Relaxed structures from a DFT study of O on N's site at the threading screw (c-type) dislocation in AlN (P63mc)

They can include metastable forms and reference structures, such as a clean host or a free molecule. Learned potentials proposed many of the starting structures, and made any amorphous part.

The defect in the dipole's cell (Al336N335O, charge +1), relaxed in r2SCAN:
672
Lattice="17.0646 -18.8737 2.4891 20.2065 18.8737 -2.4891 0 0 9.9566" pbc="T T T"
N 26.643 11.685 -1.419
N 15.852 14.32 -1.366
N 17.381 11.664 -1.347
N 20.458 11.692 -1.217
N 23.551 11.696 -1.241
N 18.904 14.406 -1.13
N 22 14.406 -1.068
Al 14.232 9.875 -1.027
Al 26.671 9.886 -0.869
Al 15.804 12.528 -0.85
Al 15.805 7.213 -0.824
Al 17.356 9.874 -0.774
N 20.43 17.114 -0.831
Al 25.117 7.197 -0.73
Al 20.455 9.887 -0.658
Al 23.561 9.893 -0.689
Al 25.117 12.583 -0.681
Al 18.905 7.184 -0.644
Al 22.011 7.191 -0.611
Al 18.9 12.584 -0.644
Al 22.006 12.588 -0.586
Al 17.34 15.278 -0.561
Al 17.354 4.498 -0.549
Al 23.577 4.498 -0.491
Al 20.461 4.494 -0.45
Al 20.448 15.282 -0.419
Al 18.917 1.805 -0.215
Al 22.033 1.806 -0.192
N 31.005 1.785 -0.073
N 4.906 4.508 -0.116
Al 1.78 0.888 0.065
Al 4.885 0.886 0.076
Al 35.918 0.883 0.095
N 7.976 4.613 0.092
Al 14.132 -0.925 0.206
Al 23.561 -0.875 0.164
Al 7.931 0.929 0.242
Al 32.679 0.928 0.18
N 9.331 2.071 0.166
N 32.788 4.486 0.191
Al 26.642 -0.879 0.36
N 9.597 7.204 0.404
Al 15.776 -3.58 0.502
Al 6.446 3.596 0.473
N 11.069 -4.497 0.6
Al 25.078 -3.583 0.58
N 11.159 4.497 0.588
N 11.155 9.89 0.55
N 29.765 -4.509 0.684
Al 11.062 1.496 0.67
N 29.682 4.494 0.694
Al 12.672 -3.527 0.826
Al 7.976 6.345 0.807
N 12.71 7.197 0.761
Al 26.608 -6.335 0.916
Al 31.27 3.509 0.885
Al 9.444 3.766 0.878
N 28.186 7.194 0.894
N 14.259 9.889 0.874
Al 28.088 -3.732 0.998
N 31.429 -1.967 0.988
N 12.876 1.953 1.041
N 26.633 9.88 1.03
N 15.812 12.586 1.045
N 7.975 -4.482 1.051
Al 29.703 -1.563 1.051
N 14.286 4.546 1.1
N 15.82 7.201 1.077
N 17.365 9.889 1.125
Al 11.133 -6.281 1.179
N 9.557 -1.735 1.215
N 26.618 4.491 1.163
Al 11.117 6.295 1.168
N 25.082 7.192 1.165
N 20.452 9.893 1.243
N 23.541 9.898 1.211
N 25.089 12.599 1.221
Al 9.574 -8.985 1.322
Al 29.736 -6.32 1.275
N 4.896 -4.472 1.336
Al 29.776 6.284 1.29
N 18.906 7.176 1.256
N 21.998 7.183 1.291
Al 12.673 8.987 1.319
N 18.905 12.606 1.256
N 21.996 12.605 1.313
N 17.356 15.318 1.333
N 28.174 1.743 1.419
N 17.354 4.466 1.351
N 23.549 4.475 1.412
Al 8.016 -6.295 1.55
Al 9.564 -3.616 1.507
N 6.421 -1.771 1.518
N 20.452 4.468 1.452
Al 28.222 8.989 1.473
Al 14.231 11.673 1.464
N 20.449 15.308 1.48
Al 31.344 -3.714 1.565
N 3.336 -1.765 1.65
N 34.372 -1.738 1.558
N 15.78 1.743 1.587
N 25.083 1.772 1.626
Al 12.706 3.673 1.56
Al 14.238 6.335 1.576
Al 15.792 8.995 1.617
N 18.895 1.763 1.687
N 22.004 1.766 1.71
Al 28.195 3.652 1.659
Al 26.658 6.313 1.661
Al 25.104 8.991 1.725
Al 17.349 11.676 1.732
Al 26.651 11.658 1.664
Al 15.796 14.363 1.702
Al 17.339 6.289 1.816
Al 18.898 8.982 1.797
Al 22.002 8.99 1.837
Al 23.553 11.688 1.836
Al 6.464 -3.605 1.907
Al 15.778 3.6 1.92
Al 20.449 6.289 1.923
Al 23.555 6.298 1.88
Al 20.448 11.686 1.859
Al 18.889 14.383 1.946
N 17.32 -0.933 2.004
N 20.451 -0.925 2.008
N 1.779 0.929 1.965
N 4.889 0.933 1.981
N 35.919 0.938 1.99
Al 25.109 3.617 2.007
Al 21.999 14.382 2.009
Al 3.352 -3.596 2.059
N 14.108 -0.978 2.126
N 23.574 -0.926 2.069
N 7.937 0.943 2.107
N 32.691 1.023 2.101
Al 18.891 3.596 2.088
Al 22.001 3.601 2.115
Al 7.877 -0.885 2.215
N 26.669 -0.939 2.242
Al 32.814 -0.884 2.186
Al 10.671 -0.722 2.198
Al 14.144 0.942 2.192
Al 20.437 17.073 2.246
N 18.854 -14.376 2.317
N 18.884 -3.61 2.276
N 22.003 -3.607 2.307
Al 1.786 -0.905 2.35
Al 4.883 -0.908 2.321
Al 35.942 -0.902 2.33
Al 17.326 0.907 2.348
N 15.721 -14.378 2.402
N 15.761 -3.618 2.397
Al 29.309 0.709 2.354
Al 20.442 0.91 2.393
Al 23.538 0.918 2.407
Al 26.531 0.904 2.355
N 10.968 0.995 2.429
N 6.466 3.623 2.379
N 17.306 -11.689 2.506
N 20.422 -11.678 2.481
N 18.874 -8.988 2.522
N 17.323 -6.299 2.499
N 20.437 -6.291 2.454
N 25.116 -3.605 2.481
N 23.521 -11.644 2.605
N 15.763 -9.003 2.631
N 21.983 -8.974 2.561
N 23.554 -6.292 2.561
N 14.186 -11.683 2.683
N 25.104 -8.988 2.746
N 14.21 -6.338 2.694
N 12.643 -3.68 2.731
Al 15.753 -1.769 2.737
Al 18.885 -1.781 2.683
Al 22.001 -1.779 2.716
Al 3.34 1.784 2.657
Al 34.377 1.788 2.737
N 9.549 3.695 2.737
N 8.021 6.325 2.707
Al 20.41 -15.294 2.841
N 26.659 -6.305 2.815
N 29.693 -1.007 2.75
Al 6.426 1.786 2.765
N 31.272 3.708 2.779
Al 17.3 -15.294 2.852
N 12.639 -8.991 2.885
Al 20.437 -4.476 2.933
N 28.197 -3.627 2.889
Al 25.106 -1.773 2.861
Al 14.186 -15.296 3.014
Al 18.869 -12.597 3.023
N 11.066 -11.68 2.994
Al 17.335 -4.479 2.977
Al 23.538 -4.478 3.036
Al 9.488 1.848 3.04
Al 4.9 4.485 2.959
Al 15.764 -12.597 3.122
Al 21.966 -12.587 3.076
Al 17.331 -9.899 3.142
Al 20.426 -9.887 3.109
Al 18.884 -7.184 3.078
Al 21.979 -7.176 3.113
N 11.085 -6.298 3.08
N 11.158 6.273 3.068
Al 23.514 -9.87 3.229
N 9.533 -8.986 3.22
Al 15.792 -7.205 3.196
N 29.778 -6.285 3.173
Al 14.247 -4.537 3.18
Al 7.972 4.519 3.223
Al 32.884 4.551 3.235
N 29.733 6.312 3.191
N 12.709 8.967 3.219
Al 14.226 -9.892 3.321
Al 25.074 -7.195 3.297
Al 26.607 -4.511 3.329
Al 12.732 -1.957 3.317
Al 28.164 -1.822 3.324
Al 12.657 -12.593 3.367
N 7.956 -6.326 3.45
N 9.423 -3.721 3.377
Al 31.376 2 3.365
N 28.191 8.998 3.373
N 14.268 11.662 3.362
Al 26.632 -9.884 3.481
Al 12.68 -7.199 3.477
N 31.33 -3.558 3.458
N 12.674 3.52 3.458
N 28.067 3.756 3.511
N 14.253 6.267 3.471
Al 9.563 7.185 3.474
N 15.813 8.968 3.515
Al 11.121 -9.893 3.623
Al 28.187 -7.196 3.599
N 26.605 6.344 3.56
N 25.079 9.002 3.625
Al 11.122 9.874 3.63
N 17.375 11.665 3.627
N 26.633 11.677 3.565
N 15.85 14.347 3.586
Al 11.102 -4.508 3.665
Al 11.073 4.489 3.685
N 17.355 6.262 3.715
N 18.912 8.968 3.696
N 21.999 8.984 3.738
N 23.546 11.704 3.737
Al 9.567 -7.202 3.837
Al 29.735 -4.511 3.768
N 6.425 -3.574 3.816
N 10.966 -1.376 3.796
N 15.795 3.558 3.811
Al 29.753 4.534 3.774
N 20.452 6.268 3.822
N 23.54 6.279 3.782
N 20.457 11.69 3.76
N 18.908 14.397 3.848
N 29.614 1.438 3.887
N 25.083 3.579 3.916
Al 12.663 7.18 3.85
N 22.003 14.409 3.911
N 3.335 -3.568 3.959
N 18.897 3.568 3.986
N 21.994 3.57 4.015
Al 28.216 7.217 3.963
Al 14.23 9.867 3.954
N 7.9 -0.867 4.063
N 32.827 -0.831 4.074
N 14.137 0.865 4.107
Al 26.661 9.886 4.113
Al 15.801 12.546 4.115
N 20.449 17.111 4.148
Al 7.965 -4.59 4.166
Al 9.286 -2.051 4.202
Al 31.248 -1.813 4.224
N 1.785 -0.875 4.249
N 4.873 -0.874 4.221
N 35.951 -0.869 4.226
N 17.324 0.875 4.241
N 26.567 0.873 4.205
Al 14.203 4.48 4.153
Al 15.781 7.18 4.154
Al 17.346 9.869 4.202
N 20.446 0.879 4.293
N 23.541 0.88 4.308
Al 12.471 1.763 4.265
Al 27.936 2.091 4.332
Al 26.605 4.618 4.282
Al 18.891 7.181 4.332
Al 25.089 7.231 4.251
Al 20.448 9.887 4.32
Al 23.55 9.904 4.29
Al 18.898 12.578 4.335
Al 25.114 12.589 4.298
Al 4.897 -4.498 4.414
Al 17.321 4.487 4.427
Al 21.996 7.196 4.369
Al 22.003 12.591 4.393
Al 17.345 15.266 4.418
Al 20.44 4.494 4.528
Al 23.543 4.507 4.49
N 15.82 -1.823 4.633
N 18.915 -1.808 4.583
N 22.039 -1.806 4.617
Al 34.37 -1.796 4.62
N 3.373 1.812 4.557
Al 15.718 1.798 4.607
N 34.462 1.843 4.626
Al 20.451 15.281 4.56
N 20.416 -15.259 4.742
Al 3.338 -1.804 4.734
Al 6.426 -1.805 4.653
N 6.512 1.809 4.666
N 17.299 -15.256 4.752
N 20.459 -4.493 4.834
N 25.198 -1.799 4.768
Al 18.874 1.804 4.757
Al 21.989 1.81 4.796
Al 25.077 1.822 4.766
N 14.178 -15.24 4.907
N 18.873 -12.576 4.923
N 17.344 -4.504 4.877
N 23.584 -4.491 4.939
N 9.694 1.855 4.897
N 4.934 4.499 4.862
N 15.756 -12.569 5.021
N 21.983 -12.569 4.977
N 17.33 -9.893 5.041
N 20.438 -9.88 5.011
N 18.892 -7.191 4.979
N 22.004 -7.182 5.014
Al 1.815 0.889 5.044
Al 17.296 -17.087 5.149
N 23.545 -9.873 5.128
N 15.793 -7.224 5.095
N 14.274 -4.611 5.076
Al 17.362 -0.884 5.077
Al 20.462 -0.883 5.085
Al 23.58 -0.876 5.145
Al 4.928 0.883 5.065
Al 35.998 0.892 5.065
N 8.055 4.512 5.114
N 32.914 4.64 5.131
N 14.21 -9.872 5.219
N 25.116 -7.197 5.195
N 26.696 -4.506 5.218
N 12.918 -2.07 5.15
N 28.427 -1.773 5.24
Al 14.315 -0.928 5.231
Al 8.123 0.923 5.172
N 31.608 2.128 5.171
N 12.646 -12.528 5.256
Al 32.979 0.962 5.252
Al 18.865 -14.394 5.394
N 26.667 -9.892 5.38
N 12.651 -7.199 5.379
Al 18.899 -3.577 5.355
Al 22.003 -3.576 5.386
Al 26.729 -0.861 5.355
N 9.61 7.188 5.372
Al 15.763 -14.389 5.481
N 11.09 -9.88 5.523
N 28.231 -7.208 5.497
Al 20.44 -6.275 5.532
Al 15.8 -3.595 5.463
Al 6.473 3.578 5.468
N 11.154 9.871 5.529
Al 17.329 -11.694 5.583
Al 20.423 -11.687 5.558
Al 18.884 -8.985 5.599
Al 21.977 -8.976 5.641
Al 17.345 -6.285 5.573
Al 23.541 -6.278 5.64
N 11.09 -4.495 5.565
Al 25.108 -3.575 5.571
Al 11.185 -1.499 5.649
N 11.181 4.493 5.579
Al 23.511 -11.673 5.692
Al 15.797 -9 5.71
N 9.538 -7.193 5.737
N 29.807 -4.527 5.659
Al 29.895 1.535 5.691
N 29.748 4.52 5.668
N 12.707 7.181 5.747
Al 14.233 -11.668 5.755
Al 25.081 -8.991 5.823
Al 14.271 -6.345 5.786
Al 9.578 3.523 5.801
Al 8.015 6.288 5.778
Al 26.64 -6.303 5.89
Al 12.804 -3.767 5.861
Al 28.211 -3.597 5.943
Al 31.464 3.789 5.932
N 28.19 7.215 5.865
N 14.262 9.869 5.853
Al 12.68 -8.988 5.962
N 9.372 -1.953 6.014
N 14.274 4.478 6.036
N 15.815 7.178 6.05
N 26.643 9.905 6.013
N 15.839 12.534 6.014
Al 11.125 -11.668 6.08
Al 11.131 -6.295 6.144
N 7.963 -4.545 6.071
N 31.382 -1.848 6.117
N 28.076 1.975 6.141
N 17.371 9.867 6.1
N 12.691 1.732 6.202
N 26.62 4.562 6.183
Al 11.114 6.274 6.158
N 18.909 7.17 6.234
N 25.082 7.215 6.151
N 20.455 9.891 6.221
N 23.543 9.908 6.19
N 18.912 12.597 6.237
N 25.1 12.612 6.197
Al 9.575 -8.982 6.297
Al 29.742 -6.317 6.261
N 4.895 -4.464 6.314
N 17.355 4.469 6.329
Al 29.784 6.317 6.258
N 22.001 7.183 6.27
Al 12.675 8.973 6.297
N 22.002 12.608 6.293
N 17.364 15.298 6.324
N 20.459 4.467 6.43
N 23.556 4.472 6.39
Al 14.24 11.653 6.434
Al 9.541 -3.674 6.534
Al 31.331 -3.675 6.518
N 34.421 -1.771 6.518
N 6.469 -1.742 6.55
N 15.829 1.77 6.511
Al 12.685 3.612 6.491
Al 14.234 6.29 6.53
Al 28.229 9.006 6.451
N 20.456 15.308 6.459
Al 8.009 -6.333 6.551
N 3.354 -1.761 6.636
Al 29.869 -0.994 6.64
Al 28.205 3.699 6.641
Al 15.792 8.976 6.59
Al 26.674 11.694 6.642
N 18.914 1.766 6.659
N 22.027 1.765 6.697
N 25.155 1.752 6.662
Al 26.662 6.355 6.663
Al 25.109 9.012 6.708
Al 17.364 11.648 6.709
Al 15.836 14.284 6.687
Al 17.342 6.287 6.795
Al 18.905 8.974 6.775
Al 22.007 8.991 6.815
Al 20.456 11.684 6.838
Al 23.563 11.697 6.815
Al 6.47 -3.599 6.887
N 1.813 0.93 6.945
Al 15.785 3.604 6.898
Al 20.454 6.287 6.901
Al 23.561 6.3 6.858
Al 18.902 14.377 6.925
N 17.328 -17.055 7.047
Al 3.356 -3.592 7.042
N 17.362 -0.932 6.983
N 20.471 -0.924 6.986
N 23.595 -0.928 7.041
N 4.936 0.935 6.961
N 35.985 0.938 6.969
Al 25.127 3.618 6.987
Al 22.009 14.386 6.987
N 14.311 -0.944 7.096
N 32.969 0.928 7.098
N 8.146 0.979 7.093
Al 18.899 3.598 7.063
Al 22.012 3.6 7.098
Al 8.102 -0.941 7.16
Al 32.897 -0.901 7.16
Al 11.582 0.713 7.183
N 30.063 0.678 7.235
Al 14.374 0.882 7.206
Al 20.441 17.076 7.223
N 18.877 -14.373 7.295
N 18.897 -3.609 7.256
N 22.01 -3.607 7.285
Al 1.802 -0.904 7.331
Al 4.921 -0.905 7.305
N 26.771 -0.943 7.25
Al 35.962 -0.903 7.305
Al 17.366 0.909 7.323
Al 26.81 1 7.312
N 15.766 -14.357 7.381
N 20.443 -6.294 7.432
N 15.783 -3.621 7.37
N 11.277 -1.003 7.413
Al 20.465 0.91 7.372
Al 23.589 0.916 7.387
N 6.489 3.619 7.364
N 17.324 -11.679 7.484
N 20.436 -11.681 7.46
N 18.882 -8.988 7.5
N 21.992 -8.984 7.541
N 17.333 -6.299 7.474
N 23.556 -6.296 7.54
N 25.12 -3.606 7.465
N 23.546 -11.678 7.589
N 15.777 -8.987 7.61
Al 3.369 1.784 7.633
N 14.223 -11.634 7.657
N 25.104 -9.005 7.721
N 14.228 -6.322 7.687
N 12.699 -3.696 7.721
Al 18.909 -1.781 7.665
Al 22.017 -1.778 7.692
Al 6.499 1.769 7.701
N 9.608 3.678 7.706
N 8.035 6.335 7.67
Al 17.328 -15.289 7.833
Al 20.431 -15.294 7.819
N 26.652 -6.344 7.784
N 28.191 -3.72 7.828
Al 15.823 -1.786 7.758
Al 25.132 -1.759 7.817
Al 34.449 1.783 7.76
N 31.317 3.611 7.786
N 12.647 -8.975 7.863
Al 20.444 -4.478 7.912
Al 4.913 4.479 7.941
Al 14.234 -15.265 7.977
Al 18.881 -12.595 8.003
N 11.089 -11.652 7.984
N 11.089 -6.272 8.046
Al 17.347 -4.483 7.952
Al 23.539 -4.479 8.014
Al 12.76 -1.851 8.029
Al 31.336 1.713 7.981
Al 15.782 -12.58 8.097
Al 21.978 -12.597 8.058
Al 17.339 -9.893 8.122
Al 20.432 -9.89 8.089
Al 18.89 -7.185 8.057
Al 21.983 -7.182 8.091
N 11.162 6.295 8.06
Al 23.523 -9.893 8.206
N 9.538 -8.963 8.199
Al 15.803 -7.196 8.183
N 29.775 -6.326 8.161
Al 14.275 -4.52 8.208
Al 8.001 4.533 8.152
N 29.739 6.266 8.158
N 12.711 8.98 8.197
Al 14.241 -9.864 8.303
Al 25.069 -7.214 8.271
Al 26.598 -4.557 8.271
Al 28.1 -1.978 8.348
O 29.822 -1.57 8.349
Al 9.519 1.954 8.29
Al 32.893 4.484 8.257
N 14.266 11.668 8.335
Al 12.712 -12.514 8.36
N 7.995 -6.266 8.447
N 31.405 -3.747 8.402
N 9.573 -3.521 8.433
N 12.828 3.719 8.361
N 14.293 6.323 8.431
N 28.197 8.979 8.351
Al 26.631 -9.902 8.457
Al 12.684 -7.184 8.451
N 28.217 3.51 8.544
Al 9.565 7.19 8.458
N 15.823 8.988 8.491
Al 11.126 -9.869 8.605
Al 28.18 -7.217 8.578
Al 11.147 4.504 8.645
N 26.651 6.277 8.557
N 25.096 8.984 8.605
Al 11.119 9.874 8.608
Al 11.173 -4.491 8.663
Al 29.745 -4.547 8.725
N 17.369 6.272 8.697
N 18.919 8.969 8.676
N 22.006 8.98 8.716
Al 9.584 -7.18 8.828
N 6.454 -3.557 8.778
N 11.286 1.373 8.777
N 15.828 3.572 8.808
Al 29.82 4.482 8.753
N 20.464 6.268 8.801
N 23.555 6.27 8.757
Al 12.68 7.196 8.816
N 3.351 -3.566 8.94
N 25.115 3.566 8.878
N 32.852 -0.89 9.027
N 18.92 3.569 8.963
N 22.018 3.569 8.996
Al 28.236 7.193 8.954
Al 8.043 -4.481 9.126
Al 31.426 -2.029 9.095
N 8.108 -0.863 9.075
N 14.355 0.866 9.053
Al 9.767 -1.765 9.235
N 1.795 -0.876 9.229
N 4.922 -0.872 9.198
N 35.948 -0.873 9.205
N 17.383 0.876 9.222
N 26.81 0.891 9.226
Al 12.966 2.049 9.186
Al 26.694 4.499 9.236
Al 14.285 4.587 9.152
N 20.479 0.879 9.271
N 23.606 0.877 9.28
Al 4.924 -4.485 9.39
N 3.335 1.812 9.532
Al 28.424 1.836 9.489
Al 6.525 -1.797 9.571
N 18.892 -1.806 9.567
N 22.022 -1.804 9.594
Al 34.379 -1.799 9.607
N 6.43 1.826 9.597
Al 15.826 1.805 9.647
N 17.316 -15.256 9.734
N 20.432 -15.259 9.719
Al 3.365 -1.799 9.704
N 15.747 -1.808 9.66
N 25.145 -1.805 9.719
Al 25.188 1.814 9.678
N 34.309 1.801 9.665
N 20.445 -4.492 9.813
N 14.204 -15.254 9.882
N 18.875 -12.573 9.903
N 17.319 -4.497 9.856
N 23.56 -4.498 9.915
N 12.564 -1.856 9.885
N 15.758 -12.568 9.998
N 21.987 -12.574 9.957
N 17.322 -9.885 10.022
N 20.434 -9.881 9.989
N 18.88 -7.187 9.959
N 21.994 -7.185 9.992
Al 17.325 -17.088 10.133
N 23.539 -9.878 10.104
N 15.767 -7.198 10.081
N 14.196 -4.515 10.099
Al 17.328 -0.882 10.066
Al 20.45 -0.883 10.063
N 14.203 -9.879 10.203
N 25.095 -7.217 10.171
N 26.627 -4.573 10.175
N 28.127 -1.976 10.199
N 12.65 -12.572 10.26
N 12.637 -7.195 10.35
Al 18.884 -3.576 10.333
Al 18.875 -14.392 10.372
N 26.663 -9.891 10.359
Al 21.988 -3.575 10.364
Al 15.771 -14.388 10.455
Al 20.425 -11.688 10.537
N 11.088 -9.89 10.503
N 28.216 -7.209 10.48
Al 20.431 -6.275 10.51
Al 17.327 -11.69 10.562
Al 18.879 -8.983 10.578
Al 21.974 -8.977 10.617
Al 17.332 -6.278 10.556
Al 23.529 -6.283 10.616
Al 14.231 -11.681 10.743
Al 23.516 -11.675 10.662
Al 15.784 -8.988 10.691
N 9.541 -7.19 10.725
Al 25.072 -9.001 10.802
Al 14.23 -6.294 10.759
Al 12.675 -8.984 10.941
Al 11.123 -11.686 11.054
N 17.271 -17.065 12.035
